Computed values

compound & symmetry & case & functional & remark & result \\
\hline
am-InGaZnO4 & - & Ga atom (neighbours O at 1.82, 1.83, 1.98, 1.98 and 2.15 Å; nearest metal In at 3.03 Å; 2.52 Å from the defect) at interstitial H (charge +1; as a hydroxyl; nearest metals Ga at 2.5 Å, In at 2.7 Å, In at 2.8 Å, Ga at 3.1 Å and In at 3.1 Å) & DFT (r2SCAN) & such values missed their lab check; a learned potential made the glass & C_Q(⁷¹Ga) -24.1 MHz; ηQ 0.13 \\
aqueous Ge-Si scission with HF2⁻ as the etching species (GeH(SiH3)F-SiH3 cluster for SiGe) & - & 3 further explicit waters, etchant at 1 mol/L, associative path & LC-ωPBE-D3(BJ)/SMD//B3LYP-D4 & this method missed its lab check; rough, as its top isn't a saddle; ωB97M-V's barriers for Ge and SiGe are far above those from measured etch rates & effective activation Gibbs energy at 25 °C (maximum rise above the lowest preceding minimum, reactants included) 161.8 kJ mol⁻¹; log10 of the Eyring rate constant per bond (s⁻¹) at 25 °C and 1 M etchant -15.6 \\
WSi2 & I4/mmm & substitutional Ti on the W site at a stacking fault on the (110) plane, with a shift of 1/4[1-11] & PBEsol on r²SCAN geometries & not checked against measurements & ΔE_seg (site adjacent to the fault plane, nearest position, negative = segregation favored) -0.305 eV \\
Ge–Si bond oxidation in Ge(GeH3)(SiH3)(OH)-SiH3 (SiGe cluster model) by aqueous H2O2 & - & 3 further explicit waters, etchant at 1 mol/L, multistep oxidation & ωB97M-V/C-PCM//B3LYP-D4 & this method missed its lab check; no saddle was found, so a constrained structure stands in for it & relative free energy of TS2 at 25 °C (Ge-Si cleavage, separated reactants taken as zero) 45.1 kJ mol⁻¹ \\
a-In–Ga–Zn–O with cation ratio In:Ga:Zn = 2:1:1 & - & O atom (bonded to 1 Ga and 2 Zn; 3.65 Å from the defect) at interstitial H (charge -1; as H on metal; nearest metals Zn at 1.6 Å, Zn at 1.7 Å, In at 2.6 Å, Ga at 2.9 Å and Zn at 3.2 Å) & DFT (r2SCAN) & not checked against measurements; a learned potential made the glass; usually not the lowest form at this charge; includes a lasting rearrangement of the glass; without the cell's charged background, about 0.2 eV higher per unit of positive charge; with the core hole its sign may differ & initial-state contribution to the O 1s binding energy shift from the average over O atoms in the defect-free film -0.19 eV; O 1s BE shift (initial state only, same atom, defective minus pristine) -0.13 eV \\
a stack of α-In2Se3-type In2S3 (fourfold side down), α-In2Se3-type In2S3 (fourfold side down) and α-In2Se3-type In2S3 (fourfold side up) (bottom to top) in AbBcA BaAcB AcBbA stacking & - & sites lettered from the bottom, anions in capitals & optB86b-vdW & not checked against measurements; rough, as the gap is nearly or fully closed & change in average atomic-site electrostatic potential from layer 1 to layer 2 (numbered from the bottom up) -1139.4 mV; change in average atomic-site electrostatic potential from layer 2 to layer 3 (numbered from the bottom up) 83.1 mV \\
S occupying Al sites at the coincidence-lattice interface of RuAl(110) against Si-terminated SiC(111) of the 3C polytype & - & one solute atom per 1.64 nm², matched at 13:20 surface cells, rotated by 16.1°, SiC strained by 0.8% and -1.3% & DFT (PBEsol) & the same calculation in r2SCAN missed its lab check; an idealized interface, with no sites tried inside the SiC; includes a transfer of charge that parted faces wouldn't have & solute-induced change in the work of separation per solute atom in the Rice-Wang model, solute on the SiC side after fracture (negative = embrittling) 0.65 eV \\
MoCl5* + SiCl3* → MoCl4* + SiCl4* step on the (112) surface of tetragonal MoSi2 with Si termination & - & - & rev-vdW-DF2 & this method missed its lab check; a lower path, on which other bonds change too, may exist; further bonds break past the saddle & activation barrier with respect to the separately adsorbed reactants 1.39 eV \\
Zr/1H-MoS2 free-standing monolayer with a four-S vacancy cluster made of two adjacent empty columns (one Zr atom) & - & where it lands, in a periodic sheet of 77 atoms & r²SCAN+rVV10 & - & energy of the highest occupied state referenced to the atom-side vacuum level -5.52 eV; absolute LUMO level on the vacuum scale, atom side -4.66 eV \\
gas-phase dissociative electron attachment e⁻ + TiCl(OMe)2 → Ti(OMe)2⁻ + Cl & - & - & CCSD(T)//ωB97X-D3(BJ) & not checked against measurements & thermochemical threshold Eth(0 K) 4.42 eV \\
C_i at the t-MoSi2(110)/3C-SiC(111) CSL interface (Si-terminated SiC) & - & one solute atom per 0.71 nm², matched at 4:9 surface cells, rotated by 0.1°, SiC strained by -2% and -2.3% & RPBE & the same calculation in r2SCAN missed its lab check; an idealized interface, with no sites tried inside the SiC; includes a transfer of charge that parted faces wouldn't have & solute-induced change in the work of separation per solute atom in the Rice-Wang model, solute on the SiC side after fracture (negative = embrittling) 0.06 eV \\
PF3/Co(0001) & - & - & detailed balance with unit sticking on optB88-vdW//rev-vdW-DF2 & the same calculation in rev-vdW-DF2 missed its lab check on binding energies & base-10 logarithm of the desorption rate constant in s⁻¹ at 200 °C 1.6; base-10 logarithm of the desorption rate constant in s⁻¹ at 300 °C 4.1; base-10 logarithm of the desorption rate constant in s⁻¹ at 400 °C 5.9 \\